Calculated properties

sellaite (magnesium difluoride), W interstitial defect; DFT-r2SCAN (remark: the spin is unsure; a lower state may be missing); unpaired electrons (charge +5): 1; unpaired electrons (charge +4): 2; unpaired electrons (charge +3): 3; unpaired electrons (charge +2): 2; unpaired electrons (charge +1): 1; unpaired electrons (charge 0): 2
cubic zinc telluride, Ga substitutional on Zn, charge state +1, free-carrier scattering neglected; HSE06 (partly with r2SCAN force constants) + T-matrix and Boltzmann transport (remark: the same calculation in r2SCAN missed its lab check on dopants that give free carriers; the defect's scattering is probably a little low); threshold defect concentration (lowering the lattice thermal conductivity at 300 K by 10%): 1.9e+20 cm⁻³
reaction Rh(C2H4)2(acac)* → Rh(C2H4)2* + acac* on Rh(111) precovered with 10.2 H per nm², 1.57 nm² cell, acac: acetylacetonate; optB88-vdW//rev-vdW-DF2 (remark: the same calculation in rev-vdW-DF2 missed its lab check on clean surfaces' barriers); activation barrier from the adsorbed reactant: 0.51 eV; energy of the transition state less that on the clean surface, both relative to the gas: 0.37 eV
hydroxylated α-cristobalite SiO2(101) (single silanols, 4.9 OH/nm²), band of the umbrella of CH3 bonded to In (2 modes per cell) at the reacting site after the step Hf-O-H* + InMe3 → Hf-O-InMe2* + CH4 (earlier: HfCl4 binds at O-H and loses Cl as HCl, then H2O replaces the grafted group's Cl with OH, releasing HCl (three times)), 1.6 nm² per periodic cell; DFT-PBEsol (remark: not checked against measurements; noisy force constants; the product may have lower forms; rough, from few k-points); infrared intensity (per cell, summed over both in-plane directions): 1.3 km/mol
molybdenum [Im-3m], complex of an interstitial H atom and a substitutional P_Mo defect, 108-atom host supercell, defects separated by 2.08 Å, no host atom adjacent to both, 3 molybdenum atoms next to the hydrogen; RPBE on rescaled r2SCAN geometries (remark: not checked against measurements); binding energy (positive if they attract): -0.066 eV
sapphire (aluminum(III) oxide), complex formed by an Y substitutional on Al and an Y substitutional on Al, charge -1, spin 1/2, about C1 symmetry, nucleus: O with 3 Al at 1.81 to 2.04 Å and 1 Y at 2.26 Å, 3.09 Å from the atom with the most spin; r2SCAN on HSE06 geometries; quadrupole coupling eQVzz/h of ¹⁷O: 3.54 MHz; net spin on the atom (in its Voronoi cell): 0.057 electrons
SiBr3CH3* decomposition to SiBr3* and CH3* over the Si-terminated (210) facet of HfSi (lattice parameters ordered b < c < a); r2SCAN+rVV10//rev-vdW-DF2 (remark: the same calculation in rev-vdW-DF2 missed its lab check; the path may rise further; only an estimate, as no saddle converged; further bonds break past the saddle); activation barrier from the adsorbed reactant: 0.12 eV; energy of the transition state relative to the gas-phase reactant: -0.80 eV
hydroxylated monoclinic HfO2 (001) with a bridging OH density of 7.6 nm⁻², reaction O-H* + SiH3(NiPr2) → O-SiH3* + HNiPr2 (first ligand exchange), A_cell = 1.06 nm²; rev-vdW-DF2//r2SCAN+rVV10 (remark: not checked against measurements; other bonds change too); reaction energy (from the separated reactants to the separated products): -0.73 eV; reaction energy (from the separated reactants to the adsorbed products, before desorption): -1.38 eV; desorption energy of the gaseous product: 0.65 eV
an O vacancy with added 2 H near the interface of HfO2 on GaN(0001), 0.8 Å into the amorphous HfO2 from interface 1, the Ga face, (0001), of GaN against HfO2; TASK (remark: one site in one model; one charge is only metastable; the passivant doesn't stay bonded at the defect; the same calculation in HSE06 missed its lab check); transition level above valence band of GaN (+2/+1): 4.09 eV
amorphous mixed oxide of indium, gallium and zinc in the atomic proportions 2:1:2, In atom (with a share of the trapped electrons; neighbours O at 2.16, 2.25, 2.28 and 2.31 Å; nearest metal Zn at 3.08 Å; 3.91 Å from the defect) at interstitial H (charge -1; as a hydroxyl; nearest metals In at 2.6 Å, In at 2.7 Å, Ga at 2.7 Å, In at 2.8 Å and In at 3.0 Å); HSE06 ΔSCF on r2SCAN geometries (remark: not checked against measurements; a learned potential made the glass; it may ionize in a larger cell; metals trap two of the electrons, and in HSE06 such forms are almost never as stable as charge +1; includes a lasting rearrangement of the glass; without the cell's charged background, about 0.2 eV higher per unit of positive charge); core-level In 3d binding-energy shift (relative to its element's mean in the defect-free film): -0.89 eV
aluminum monophosphide [F-43m], tensile loading in the [100] direction, uniaxial stress state; DFT-PBEsol (remark: not checked against measurements; in r2SCAN an instability sets in before the peak); engineering tensile strain at the peak stress: 32.5 %
CH3CH(CH2)CH3-precovered (3.6 nm⁻²), Al-terminated Al3Ti(110) with adsorbed TiI4, slab cell with a surface area of 1.4 nm²; rev-vdW-DF2 (remark: it may split as it lands); longest Ti-I bond length within the adsorbate: 2.61 Å